First-principles data

formula  space group  system  method  remark  quadrupolar coupling constant χ of oxygen-17 [MHz]  integrated spin magnetization in the atom's Voronoi volume [electrons]
monoclinic hafnia  P21/c  vanadium substitutional on Hf, charge +2, spin 1/2, about C1 symmetry, nucleus: O with 3 Hf at 2.14 to 2.20 Å and 1 O at 2.44 Å, with the most spin  r2SCAN on HSE06 geometries  a lower, rearranged state exists  -10.5  0.667
sapphire (aluminum oxide)  -  complex formed by an Y substitutional on Al and a Ga substitutional on Al, charge +1, spin 1/2, about C1 symmetry, nucleus: O with 4 Al at 1.87 to 2.02 Å, 2.43 Å from the atom with the most spin  r2SCAN on HSE06 geometries  -  -0.85  0.153